DFT results

| Compound | Symmetry | Functional | Result |
|---|---|---|---|
| K3Ta2AsSe11 | Cc | r2SCANh | theoretical band-gap energy 2.06 eV |
| fluorite-type LuH₂ | No. 225 | r2SCAN | E_coh 3.74 eV/atom |